crystal	case	method	remark	result
ZrSSe-on-ZrSe2 bilayer, AbC BcA stacked, with the ZrSSe layer ordered S-Zr-Se upward	sites lettered from the bottom, anions in capitals, strained to a common lattice	r2SCAN+rVV10	not checked against measurements	bilayer energy minus that of the AbC AbC stacking sequence 23.95 meV per unit cell; interlayer distance between facing atomic planes 3.182 Å; electrostatic potential of the top vacuum region relative to the bottom one -119.0 mV; interlayer shear frequency ωS in the rigid-layer model 10.8 1/cm; interlayer breathing mode frequency in the rigid-layer approximation 31.5 1/cm; transferred electron density Δn (bottom layer → top layer) 1.07 ×10¹² cm⁻²
parallel bilayer of MgBr2 on ZrSe2 with its upper layer shifted 5/6 of the cell's long diagonal from AbC CaB stacking	sites lettered from the bottom, anions in capitals, strained to a common lattice, AbC AbC is at 1/3	r2SCAN+rVV10	not checked against measurements	bilayer energy minus that of the AbC AbC stacking sequence 41.61 meV per unit cell; interlayer distance between facing atomic planes 3.594 Å; electrostatic potential of the top vacuum region relative to the bottom one 98.8 mV
PtS2 with a parallel MgCl2 layer on top in AbC CaB stacking	sites lettered from the bottom, anions in capitals, strained to a common lattice	rev-vdW-DF2	not checked against measurements	bilayer energy minus that of the AbC AbC stacking sequence 56.62 meV per unit cell; interlayer distance between facing atomic planes 3.651 Å; electrostatic potential of the top vacuum region relative to the bottom one 87.1 mV
parallel bilayer of CdCl2 on HfSe2 with its upper layer shifted 1/6 of the cell's long diagonal from AbC CaB stacking	sites lettered from the bottom, anions in capitals, strained to a common lattice, AbC AbC is at 1/3	r2SCAN+rVV10	not checked against measurements	bilayer energy minus that of the AbC AbC stacking sequence 41.53 meV per unit cell; interlayer distance between facing atomic planes 3.460 Å; electrostatic potential of the top vacuum region relative to the bottom one 65.1 mV
SnSSe-on-SnS2 bilayer, AbC BcA stacked, with the SnSSe layer ordered S-Sn-Se upward	sites lettered from the bottom, anions in capitals, strained to a common lattice	r2SCAN+rVV10	not checked against measurements	bilayer energy minus that of the AbC AbC stacking sequence 9.90 meV per unit cell; interlayer distance between facing atomic planes 3.109 Å; electrostatic potential of the top vacuum region relative to the bottom one 303.0 mV; interlayer shear frequency ωS in the rigid-layer model 15.9 1/cm; interlayer breathing mode frequency in the rigid-layer approximation 30.0 1/cm; transferred electron density Δn (bottom layer → top layer) 0.02 ×10¹² cm⁻²
HfSSe-on-HfS2 bilayer, AbC BcA stacked, with the HfSSe layer ordered S-Hf-Se upward	sites lettered from the bottom, anions in capitals, strained to a common lattice	r2SCAN+rVV10	not checked against measurements	bilayer energy minus that of the AbC AbC stacking sequence 19.97 meV per unit cell; interlayer distance between facing atomic planes 3.152 Å; electrostatic potential of the top vacuum region relative to the bottom one -37.8 mV; interlayer shear frequency ωS in the rigid-layer model 10.3 1/cm; interlayer breathing mode frequency in the rigid-layer approximation 28.8 1/cm; transferred electron density Δn (bottom layer → top layer) -0.06 ×10¹² cm⁻²
a bilayer of BiTeCl (Te-Bi-Cl from the bottom) midway between AbC AbC and AbC BcA stacking	sites lettered from the bottom, anions in capitals	optB86b-vdW	not checked against measurements; sensitive to the choice of valence shells	bilayer energy minus that of the AbC AbC stacking sequence 24.39 meV per unit cell; interlayer distance between facing atomic planes 3.159 Å
a bilayer of ZrSSe (Se-Zr-S from the bottom) on SnSe2 midway between AbC AbC and AbC BcA stacking	sites lettered from the bottom, anions in capitals, strained to a common lattice	rev-vdW-DF2	not checked against measurements; sensitive to the choice of valence shells	bilayer energy minus that of the AbC AbC stacking sequence 25.86 meV per unit cell; interlayer distance between facing atomic planes 3.127 Å
PtSSe-on-PtS2 bilayer, AbC BcA stacked, with the PtSSe layer ordered S-Pt-Se upward	sites lettered from the bottom, anions in capitals, strained to a common lattice	rev-vdW-DF2	not checked against measurements; sensitive to the choice of valence shells	bilayer energy minus that of the AbC AbC stacking sequence 65.78 meV per unit cell; interlayer distance between facing atomic planes 2.967 Å
bilayer of SnSSe (Se-Sn-S from the bottom) on SnSSe (S-Sn-Se from the bottom) midway between AbC AbC and AbC BcA stacking	sites lettered from the bottom, anions in capitals	optB86b-vdW	not checked against measurements; sensitive to the choice of valence shells	bilayer energy minus that of the AbC AbC stacking sequence 26.90 meV per unit cell; interlayer distance between facing atomic planes 3.206 Å
a parallel bilayer of MgCl2 in AbC BcA stacking	sites lettered from the bottom, anions in capitals	HSE06-D3(BJ) on r2SCAN+rVV10 geometries	not checked against measurements; sensitive to the layer spacing, which this method didn't relax	bilayer energy minus that of the AbC AbC stacking sequence 0.87 meV per unit cell
HfSSe/HfSe2 heterobilayer, HfSSe top layer (Se-Hf-S from below) offset by 5/12 of the cell's long diagonal from AbC CaB stacking	sites lettered from the bottom, anions in capitals, strained to a common lattice, AbC AbC is at 1/3	r2SCAN+rVV10	not checked against measurements	bilayer energy minus that of the AbC AbC stacking sequence 12.14 meV per unit cell; interlayer distance between facing atomic planes 3.195 Å; electrostatic potential of the top vacuum region relative to the bottom one 67.7 mV
bilayer of ZrSSe (Se-Zr-S from the bottom) on ZrSSe (S-Zr-Se from the bottom) in AbC BcA stacking	sites lettered from the bottom, anions in capitals	r2SCAN+rVV10	not checked against measurements	bilayer energy minus that of the AbC AbC stacking sequence 25.43 meV per unit cell; interlayer distance between facing atomic planes 3.249 Å; interlayer shear frequency ωS in the rigid-layer model 11.7 1/cm; interlayer breathing mode frequency in the rigid-layer approximation 33.1 1/cm
a bilayer of HfSSe (Se-Hf-S from the bottom) on SnS2 midway between AbC AbC and AbC BcA stacking	sites lettered from the bottom, anions in capitals, strained to a common lattice	LDA	not checked against measurements	bilayer energy minus that of the AbC AbC stacking sequence 29.87 meV per unit cell; interlayer distance between facing atomic planes 2.986 Å; electrostatic potential of the top vacuum region relative to the bottom one 87.3 mV